DFT results

compound  space group  method  total magnetic moment per atom [μB per atom]
Cr₂Si  No. 62  r²SCAN+rVV10  0.01
Mo₇B₂  No. 12  DFT (r2SCAN)  0.00
KAlGe  Pnma  HSEsol  0.00
double perovskite YSr₂SbO₆  -  DFT (r2SCAN)  0.00
Ca₅GeP₂  No. 119  DFT (r2SCAN)  0.00
Fe₂Ba₂O₅  No. 63  DFT (r2SCAN)  0.00
zinc-blende InP  No. 216  r²SCAN+rVV10  0.00
Rb3LiMn2ScF11  C2/m  r²SCAN+U  0.00